First-principles data

* C4H8N2Te4 (C2/m): r²SCAN+D3(BJ) density of states within about 0.4 eV of the Fermi energy 0.087 states/eV per atom